{"formula": "a single Rh adatom at a B step (with a triangular microfacet), with Zn in every second site of its edge, of Rh(111)", "xc": "r2SCAN+rVV10", "remark": "this method missed its lab check on barriers; the adatom is metastable, as it's lower once it enters or rearranges the surface; the slab's magnetism may be an artefact; the added element's arrangement is assumed", "hopping barrier on the upper terrace [eV]": 0.208, "hopping barrier along the step's foot [eV]": 0.544, "barrier for descending the step by a hop, from its upper edge [eV]": 0.894, "Ehrlich-Schwoebel barrier by a hop (descent saddle less terrace saddle) [eV]": 0.763, "barrier for descending the step by exchange, from its upper edge [eV]": 0.243, "Ehrlich-Schwoebel barrier by exchange (descent saddle less terrace saddle) [eV]": 0.112}
{"formula": "lone molybdenum adatom at a close-packed step on Mo(110) whose edge has nickel in every second site", "xc": "RPBE", "remark": "the same calculation in r2SCAN+rVV10 missed its lab check on barriers; the adatom is metastable, as it's lower once it enters or rearranges the surface; the added element's arrangement is assumed", "hopping barrier on the upper terrace [eV]": 0.655, "hopping barrier along the step's foot [eV]": 0.672, "barrier for descending the step by a hop, from its upper edge [eV]": 1.322, "Ehrlich-Schwoebel barrier by a hop (descent saddle less terrace saddle) [eV]": 1.192, "barrier for descending the step by exchange, from its upper edge [eV]": 0.222, "Ehrlich-Schwoebel barrier by exchange (descent saddle less terrace saddle) [eV]": 0.091}
{"formula": "lone copper adatom at a close-packed step on Cu(100) whose edge has aluminum in every second site", "xc": "r2SCAN+rVV10", "remark": "this method missed its lab check on barriers; the added element's arrangement is assumed", "hopping barrier on the upper terrace [eV]": 0.628, "hopping barrier along the step's foot [eV]": 0.342, "barrier for descending the step by a hop, from its upper edge [eV]": 0.752, "Ehrlich-Schwoebel barrier by a hop (descent saddle less terrace saddle) [eV]": 0.113, "barrier for descending the step by exchange, from its upper edge [eV]": 0.567, "Ehrlich-Schwoebel barrier by exchange (descent saddle less terrace saddle) [eV]": -0.071}
{"formula": "isolated Ir adatom at an Sn-alloyed B-type step edge on Ir(111) (Sn in alternate edge sites)", "xc": "r2SCAN+rVV10", "remark": "this method missed its lab check on barriers; the search for paths was incomplete; the adatom is metastable, as it's lower once it enters or rearranges the surface; a saddle lies slightly off the traced path; the added element's arrangement is assumed", "hopping barrier on the upper terrace [eV]": 0.318, "hopping barrier along the step's foot [eV]": 0.931, "barrier for descending the step by a hop, from its upper edge [eV]": 0.931, "Ehrlich-Schwoebel barrier by a hop (descent saddle less terrace saddle) [eV]": 0.628}
{"formula": "single Ru adatom at an Ge-decorated B step of Ru(0001) (triangular microfacet, Ge in every third edge site)", "xc": "r2SCAN+rVV10", "remark": "this method missed its lab check on barriers; the adatom is metastable, as it's lower once it enters or rearranges the surface; the program warned about an electronic state; functionals disagree on its spin; the slab's magnetism may be an artefact; the added element's arrangement is assumed", "hopping barrier on the upper terrace [eV]": 0.636, "hopping barrier along the step's foot [eV]": 0.719, "barrier for descending the step by a hop, from its upper edge [eV]": 0.560, "Ehrlich-Schwoebel barrier by a hop (descent saddle less terrace saddle) [eV]": 0.410, "barrier for descending the step by exchange, from its upper edge [eV]": 0.068, "Ehrlich-Schwoebel barrier by exchange (descent saddle less terrace saddle) [eV]": -0.082}